{"formula": "LiB3", "sg": "I-4m2", "xc": "r2SCAN with independent particles and r2SCAN's gap, at long wavelengths", "IPA birefringence Δn(0) in the static limit": 0.240, "long-wavelength refractive index (IPA)": 3.04}
{"formula": "BaTi2O5 (BT2)", "sg": "C2/m", "xc": "r2SCAN with independent particles and HSE06's gap, at long wavelengths", "IPA birefringence Δn(0) in the static limit": 0.029, "long-wavelength refractive index (IPA)": 2.18}
{"formula": "Sr3WN4", "sg": "P-421c", "xc": "r2SCAN with independent particles and HSE06's gap, at long wavelengths", "IPA birefringence Δn(0) in the static limit": 0.048, "long-wavelength refractive index (IPA)": 2.32}
{"formula": "Mo2Sb3O9(BO3)", "sg": "P1", "xc": "r2SCAN with independent particles and HSE06's gap, at long wavelengths", "IPA birefringence Δn(0) in the static limit": 0.124, "long-wavelength refractive index (IPA)": 2.14}
{"formula": "Al2WO6", "sg": "P-31m", "xc": "r2SCAN+rVV10 with independent particles and G0W0's gap, at long wavelengths", "IPA birefringence Δn(0) in the static limit": 0.091, "long-wavelength refractive index (IPA)": 2.17}
{"formula": "Rb2CuTaS4", "sg": "Fddd", "xc": "r2SCAN with independent particles and HSE06's gap, at long wavelengths", "IPA birefringence Δn(0) in the static limit": 0.192, "long-wavelength refractive index (IPA)": 2.10}
{"formula": "HgWO4 (mercuric tungstate)", "sg": "C2/c", "xc": "r2SCAN with independent particles and HSE06's gap, at long wavelengths", "IPA birefringence Δn(0) in the static limit": 0.235, "long-wavelength refractive index (IPA)": 2.17}
{"formula": "MgAl2GeAs4", "sg": "I-4", "xc": "r2SCAN+rVV10 with independent particles and HSE06's gap, at long wavelengths", "IPA birefringence Δn(0) in the static limit": 0.032, "long-wavelength refractive index (IPA)": 3.02}
{"formula": "CsZn2AsH2", "sg": "P-3m1", "xc": "r2SCAN+rVV10 with independent particles and r2SCAN+rVV10's gap, at long wavelengths", "IPA birefringence Δn(0) in the static limit": 0.565, "long-wavelength refractive index (IPA)": 2.77}
{"formula": "Ba2Mg3SiAs2", "sg": "P6_3/mmc", "xc": "r2SCAN+rVV10 with independent particles and HSE06's gap, at long wavelengths", "IPA birefringence Δn(0) in the static limit": 0.186, "long-wavelength refractive index (IPA)": 3.29}
{"formula": "CsP5", "sg": "Imm2", "xc": "r2SCAN with independent particles and HSE06's gap, at long wavelengths", "IPA birefringence Δn(0) in the static limit": 0.549, "long-wavelength refractive index (IPA)": 2.21}
{"formula": "GeS (germanium(II) sulfide)", "sg": "Cmc2_1", "xc": "r2SCAN+rVV10 with independent particles and HSE06's gap, at long wavelengths", "IPA birefringence Δn(0) in the static limit": 0.802, "long-wavelength refractive index (IPA)": 4.34, "measured": "GeS (Pnma): refractive index = 3.267 (at 589 nm)"}
{"formula": "Ca2BCF3", "sg": "Pcca", "xc": "r2SCAN+rVV10 with independent particles and HSE06's gap, at long wavelengths", "IPA birefringence Δn(0) in the static limit": 0.658, "long-wavelength refractive index (IPA)": 2.19}
{"formula": "cadmium metagermanate ilmenite", "sg": "R-3", "xc": "r2SCAN with independent particles and HSE06's gap, at long wavelengths", "IPA birefringence Δn(0) in the static limit": 0.013, "long-wavelength refractive index (IPA)": 1.97}
{"formula": "AsTeI", "sg": "R3m", "xc": "r2SCAN+rVV10 with independent particles and HSE06's gap, at long wavelengths", "IPA birefringence Δn(0) in the static limit": 0.483, "long-wavelength refractive index (IPA)": 3.86}
{"formula": "As8O11", "sg": "P1", "xc": "r2SCAN with independent particles and G0W0's gap, at long wavelengths", "IPA birefringence Δn(0) in the static limit": 0.106}